## LuS (space group No. 194)
r2SCAN results
density: 8.789 g/cm³
mean distance to the nearest neighbour: 2.663 Å
lattice constant a: 3.734 Å
lattice constant c: 12.96 Å
mean distance from the S site to its 6 nearest neighbours: 2.698 Å

## Ca2ReRh3 (space group No. 166)
PBEsol results
density: 9.092 g/cm³
mean distance to the nearest neighbour: 2.683 Å
lattice constant a: 5.519 Å
lattice constant c: 11.95 Å
mean distance from the Re site to its 6 nearest neighbours: 2.550 Å

## NaTaO2 (space group P63/mmc)
PBEsol results
density: 9.048 g/cm³
mean distance to the nearest neighbour: 2.188 Å
lattice constant a: 2.939 Å
lattice constant c: 11.58 Å
mean distance from the Na site to its 6 nearest neighbours: 2.323 Å

## Bi3RuTi2O9 (space group No. 164)
r2SCAN results
density: 8.618 g/cm³
mean distance to the nearest neighbour: 2.054 Å
lattice constant a: 5.532 Å
lattice constant c: 7.034 Å
mean distance from the Ti site to its 6 nearest neighbours: 1.977 Å

## Cd6SSeTe4 (space group No. 164)
r2SCAN results
density: 6.901 g/cm³
mean distance to the nearest neighbour: 2.935 Å
lattice constant a: 4.176 Å
lattice constant c: 20.64 Å
mean distance from the Cd site to its 6 nearest neighbours: 2.964 Å

## BaSrIrO4 (space group Cmmm)
r2SCAN results
density: 7.760 g/cm³
mean distance to the nearest neighbour: 2.173 Å
lattice constant a: 5.633 Å
lattice constant b: 12.99 Å
lattice constant c: 5.627 Å

## Re3Fe3Ga2 (space group Pmmm)
PBEsol results
density: 13.76 g/cm³
mean distance to the nearest neighbour: 2.552 Å
lattice constant a: 3.126 Å
lattice constant b: 4.096 Å
lattice constant c: 8.156 Å
mean distance from the Re site to its 12 nearest neighbours: 2.684 Å

## InB3P4 (space group No. 8)
r2SCAN results
density: 3.017 g/cm³
mean distance to the nearest neighbour: 1.947 Å
lattice constant a: 7.776 Å
lattice constant b: 3.274 Å
lattice constant c: 12.08 Å
β of the conventional cell: 103.9 °

## Sc2ZrNiCu2Ga3 (space group No. 8)
r2SCAN results
density: 6.691 g/cm³
mean distance to the nearest neighbour: 2.584 Å
lattice constant a: 13.76 Å
lattice constant b: 6.967 Å
lattice constant c: 6.873 Å
β of the conventional cell: 119.8 °

## antiperovskite Cu4N (space group No. 221)
r2SCAN results
density: 7.948 g/cm³
mean distance to the nearest neighbour: 2.072 Å
lattice constant a: 3.827 Å
mean distance from the Cu site to its first shell of neighbours: 2.442 Å

## InSbF6 (space group No. 148)
HSE06 results
density: 4.142 g/cm³
mean distance to the nearest neighbour: 2.036 Å
lattice constant a: 7.762 Å
lattice constant c: 8.081 Å
mean distance from the Sb site to its 6 nearest neighbours: 1.899 Å

## Nb6AlAu (space group Pm-3)
r2SCAN results
density: 9.224 g/cm³
mean distance to the nearest neighbour: 2.671 Å
lattice constant a: 5.201 Å
mean distance from the Au site to its 12 nearest neighbours: 2.909 Å

## face-centered cubic Hf
r2SCAN results
density: 13.29 g/cm³
mean distance to the nearest neighbour: 3.159 Å
lattice constant a: 4.468 Å
shortest distance from Hf to another atom: 3.159 Å
expt.: Hf (alpha, hcp, P63/mmc): density 13.09 g/cm³

## Mo3VO8 (space group Pmm2)
PBEsol results
density: 3.681 g/cm³
mean distance to the nearest neighbour: 1.855 Å
lattice constant a: 3.965 Å
lattice constant b: 5.992 Å
lattice constant c: 8.864 Å
mean distance from the Mo site to its 5 nearest neighbours: 1.936 Å

## 1T-TiS2 (space group No. 164)
r2SCAN+D3(BJ) results
density: 3.261 g/cm³
mean distance to the nearest neighbour: 2.416 Å
lattice constant a: 3.403 Å
lattice constant c: 5.685 Å
shortest distance from Ti to another atom: 2.416 Å
expt.: density 3.22 g/cm³ (293 K), a = 3.412, c = 5.695 Å

## Cd3Be3SSe5 (space group No. 8)
HSE06 results
density: 4.977 g/cm³
mean distance to the nearest neighbour: 2.332 Å
lattice constant a: 21.13 Å
lattice constant b: 3.891 Å
lattice constant c: 6.422 Å
β of the conventional cell: 90.00 °

## O (space group No. 92)
rVV10 results
density: 1.508 g/cm³
lattice constant c: 8.972 Å
shortest distance from O to another atom: 1.228 Å
expt.: O (solid): density 1.568 g/cm³ (0 K)

## SrC2 (space group No. 2), starting from P-1 structure 2
PBEsol results
density: 3.318 g/cm³
mean distance to the nearest neighbour: 1.759 Å
lattice constant a: 4.094 Å
lattice constant b: 4.095 Å
lattice constant c: 4.145 Å
shortest distance from Sr to another atom: 2.755 Å
expt.: SrC2 (I4/mmm): density 3.19 g/cm³ (pycnometry)

## V4Ni (space group No. 69)
r2SCAN results
density: 6.891 g/cm³
mean distance to the nearest neighbour: 2.489 Å
lattice constant a: 3.113 Å
lattice constant b: 3.957 Å
lattice constant c: 20.54 Å
mean distance from the V site to its first shell of neighbours: 2.685 Å

## Mo7Ru (space group No. 229)
PBEsol results
density: 10.62 g/cm³
mean distance to the nearest neighbour: 2.697 Å
lattice constant a: 6.229 Å
mean distance from the Mo site to its 8 nearest neighbours: 2.697 Å

## Fe5GaAl2 (space group No. 131)
PBEsol results
density: 7.462 g/cm³
mean distance to the nearest neighbour: 2.439 Å
lattice constant a: 5.635 Å
lattice constant c: 5.648 Å

## Co2CuSn (space group No. 225)
r2SCAN results
density: 9.820 g/cm³
mean distance to the nearest neighbour: 2.545 Å
lattice constant a: 5.877 Å
mean distance from the Co site to its 8 nearest neighbours: 2.545 Å

## Cr4AlN3 (space group P63/mmc)
r2SCAN results
density: 5.475 g/cm³
mean distance to the nearest neighbour: 2.116 Å
lattice constant a: 2.922 Å
lattice constant c: 22.73 Å
mean distance from the Cr site to its first shell of neighbours: 2.065 Å

## Ba2TlSbO6 (space group No. 225), -3% (001) biaxial strain
HSE06 results
density: 8.084 g/cm³
mean distance to the nearest neighbour: 2.162 Å
shortest distance from Tl to its first shell of neighbours: 2.125 Å
longest distance from Tl to its first shell of neighbours: 2.320 Å
strain normal to the (001) plane: 2.641 %